{"compound": "orthorhombic SiS2", "method": "PBEsol+D3(BJ)", "calculated widest gap near the Fermi level [eV]": 2.848, "calculated gap between filled and empty levels [eV]": 2.848}
{"compound": "In4Al3As7", "space_group": "Imm2", "method": "HSE06", "calculated widest gap near the Fermi level [eV]": 1.061, "calculated gap between filled and empty levels [eV]": 1.061}
{"compound": "Cd6SSe3Te2", "space_group": "Pm", "system": "neutral Se_Te (site 1 of 2), 24-atom cell", "method": "DD-r2SCANH", "calculated widest gap near the Fermi level [eV]": 1.346, "calculated gap between filled and empty levels [eV]": 1.346}
{"compound": "Hf3Sn2S5Se5", "space_group": "P3m1", "method": "rVV10", "calculated widest gap near the Fermi level [eV]": 0.318, "calculated gap between filled and empty levels [eV]": 0.318}
{"compound": "orthorhombic Cu2ZnSiSe4", "system": "Ga_Cu, 1 in 8", "method": "BEEF-vdW", "calculated widest gap near the Fermi level [eV]": 0.903, "calculated gap between filled and empty levels [eV]": 0.903, "experimental value": "undoped Cu2ZnSiSe4 (wurtz-stannite, Pmn21): band gap = 2.2 eV (300 K, indirect)"}
{"compound": "wurtzite-stannite Cu2HgSiS4", "system": "Re_Hg, 1 in 4", "method": "GW (G0W0 from r2SCAN)", "calculated widest gap near the Fermi level [eV]": 0.350, "calculated gap between filled and empty levels [eV]": 0.350}
{"compound": "ZrSn2S6", "space_group": "P-31m", "method": "HSE06+D3(BJ)", "calculated widest gap near the Fermi level [eV]": 1.413, "calculated gap between filled and empty levels [eV]": 1.413}
{"compound": "MgCd5Zn6S9Se3", "space_group": "Cm", "system": "close pair", "method": "PBEsol", "calculated widest gap near the Fermi level [eV]": 0.572, "calculated gap between filled and empty levels [eV]": 0.572}
{"compound": "AlSeI", "space_group": "C2/m", "method": "HSE06+D3(BJ)", "calculated widest gap near the Fermi level [eV]": 2.687, "calculated gap between filled and empty levels [eV]": 2.687}
{"compound": "Ga8TeSe5S2", "space_group": "Pm", "system": "neutral S vacancy (site 2 of 2), 32-atom cell", "method": "LDA", "calculated widest gap near the Fermi level [eV]": 0.259, "calculated gap between filled and empty levels [eV]": 0.259}
{"compound": "ordered In0.5Ga0.5P", "space_group": "R3m", "system": "neutral In_Ga (site 2 of 4), 48-atom cell", "method": "r2SCAN", "calculated widest gap near the Fermi level [eV]": 1.158, "calculated gap between filled and empty levels [eV]": 1.158, "experimental value": "In0.5Ga0.5P (phase not stated): band gap = 1.83 eV (p-type)"}
{"compound": "CdHgZn3Te5", "space_group": "P1", "system": "neutral Hg_i, 30-atom cell", "method": "PBEsol", "calculated widest gap near the Fermi level [eV]": 0.505, "calculated gap between filled and empty levels [eV]": 0.505}
{"compound": "HfI4", "space_group": "P-1", "system": "neutral V_Hf, 30-atom cell", "method": "MS0", "calculated widest gap near the Fermi level [eV]": 0.754, "calculated gap between filled and empty levels [eV]": 0.754}
{"compound": "MgHfO3", "space_group": "R-3", "system": "neutral V_Mg, 70-atom cell", "method": "DD-r2SCANH", "remark": "doubtful: the run may have ended in a false, metastable or unconverged electronic or spin state", "calculated widest gap near the Fermi level [eV]": 4.431, "calculated gap between filled and empty levels [eV]": 3.093, "largest spin moment on one atom [μB]": 0.475}
{"compound": "hexagonal La2O3", "space_group": "P-3m1", "system": "Cd_La, 1 in 18", "method": "r2SCAN", "calculated widest gap near the Fermi level [eV]": 3.969, "calculated gap between filled and empty levels [eV]": 0.000, "experimental value": "undoped La2O3 (P-3m1): band gap = 5.5 eV"}
{"compound": "Cs2CaCd2Te4", "space_group": "P-1", "system": "Rb_Cs, 1 in 8", "method": "HSE03+SOC", "calculated widest gap near the Fermi level [eV]": 1.915, "calculated gap between filled and empty levels [eV]": 1.915}
{"compound": "ordered PbS0.4Te0.6", "space_group": "R-3m", "system": "Sb_Pb (site 1 of 3), 1 in 20", "method": "HSE06", "calculated widest gap near the Fermi level [eV]": 0.913, "calculated gap between filled and empty levels [eV]": 0.000}
{"compound": "SrSn2As2", "space_group": "R-3m", "method": "HSE06", "calculated widest gap near the Fermi level [eV]": 0.249, "calculated gap between filled and empty levels [eV]": 0.249}
{"compound": "LaAl3O6", "space_group": "C2/c", "system": "Hf substituting for La, 1 in 4", "method": "AM05", "remark": "doubtful: the moment doesn't fit the electron count, so bands are partly filled on this k-mesh", "calculated widest gap near the Fermi level [eV]": 3.706, "calculated gap between filled and empty levels [eV]": 0.000}
{"compound": "Bi2O2Te", "space_group": "I4/mmm", "method": "HSE06", "calculated widest gap near the Fermi level [eV]": 0.285, "calculated gap between filled and empty levels [eV]": 0.285}
{"compound": "Sr6SeTe5", "space_group": "C2/m", "system": "Bi_Te (site 1 of 3), 1 in 15", "method": "HSE06", "calculated widest gap near the Fermi level [eV]": 1.069, "calculated gap between filled and empty levels [eV]": 0.676, "net spin moment of the cell [μB]": 1, "largest spin moment on one atom [μB]": 0.524}
{"compound": "pyrite-type PdN2", "space_group": "Pa-3", "system": "As substituting for N, 1 in 32", "method": "B3PW91", "remark": "doubtful", "calculated widest gap near the Fermi level [eV]": 0.498, "calculated gap between filled and empty levels [eV]": 0.498}
{"compound": "Bi2O2Se", "space_group": "I4/mmm", "system": "Ru_Bi, 10% Ru", "method": "DD-RSH-CAM", "remark": "doubtful", "calculated widest gap near the Fermi level [eV]": 1.018}
{"compound": "cubic BaSnO3", "space_group": "Pm-3m", "method": "LDA", "calculated widest gap near the Fermi level [eV]": 0.771, "calculated gap between filled and empty levels [eV]": 0.771, "experimental value": "band gap = 3.1 eV (perovskite)"}